First-principles data

atomic Co adsorbed on Co/Si-terminated CoSi2(110), in-plane cell area 1.21 nm² | RPBE//rev-vdW-DF2 (remark: not checked against measurements) | average formation energy per adsorbate with respect to solid Co, 0.8 adsorbates/nm² -1.26 eV | average formation energy per adsorbate with respect to solid Co, 2.5 adsorbates/nm² -1.22 eV | average formation energy per adsorbate with respect to solid Co, 4.9 adsorbates/nm² -1.09 eV | average formation energy per adsorbate with respect to solid Co, 23.9 adsorbates/nm² 0.16 eV
F on O's site in amorphous In-Ga oxide (In:Ga = 2:1), at an O site originally bonded to Ga at 1.84 Å, In at 2.11 Å, In at 2.20 Å, Fermi level at the conduction band minimum, against ½F2 and ½O2 | hybrid DFT (HSE06) (remark: a learned potential made the glass; not checked against measurements; one site in one model) | formation energy of the defect in the +1 charge state -0.96 eV | formation energy of the defect in the -1 charge state 0.99 eV
the reaction CN* → C* + N* on Si/Ti-terminated C54-TiSi2(131) (axes a < b < c) | RPBE//rev-vdW-DF2 | forward activation barrier from the adsorbed reactant 1.42 eV
polar orthorhombic (Pca21) Hf0.5Zr0.5O2 with Te on 12.5% of the cation sites, stress-free, one quasi-random Hf14Zr14Te4O64 cell, uniform polarization reversal with the polar and spacer layers swapping roles | DFT (r2SCAN) (remark: the same calculation in r2SCAN+rVV10 missed its lab check; another path to the same state is lower; real films switch at far lower fields) | intrinsic coercive field for forward switching, from the steepest slope of the energy path 14.5 MV/cm | intrinsic Ec from the steepest slope of the path (backward) 13.0 MV/cm
Si2Cl6 adsorbate on a Ni/Si-terminated NiSi(010) slab (bulk axes b < a < c) | rev-vdW-DF2 (remark: this method missed its lab check) | adsorption energy ΔE_ads (exothermic negative) -0.54 eV | ΔE_form with HCl, SiH4 and H2 gases as the energy reference -5.29 eV
nitrogen substituting for oxygen in amorphous indium gallium zinc oxide (In:Ga:Zn = 1:1:2), in place of an O atom that had two Ga neighbors at 1.79 and 1.85 Å and one Zn neighbor at 1.94 Å | HSE06 (relaxed in HSE06) (remark: a learned potential made the glass; not checked against measurements, and a related check on crystals missed; one site in one model) | reaction energy for filling the oxygen vacancy with ½N2 (charge state 0 → -1, Fermi level at the CBM, negative if favorable) 0.26 eV
wurtzite AlN with B on 4.17% of the cation sites and Lu on 4.17% of the cation sites, stress-free, one quasi-random Al44B2Lu2N48 cell | hybrid DFT (HSE06) | longitudinal acoustic velocity along c (open circuit) 10.29 km/s
gas-phase reaction Pb(NEt2)2 → Pb(NHEt)(NEt2) + C2H4 | ωB97M-V//PBE0-D3(BJ) (remark: not checked against measurements) | reaction enthalpy ΔHr at T = 298 K 62.2 kJ/mol | Gibbs free energy of reaction at 298 K and 1 bar 12 kJ/mol | Gibbs free energy of reaction at 500 K and 1 bar -23 kJ/mol | Gibbs free energy of reaction at 700 K and 1 bar -58 kJ/mol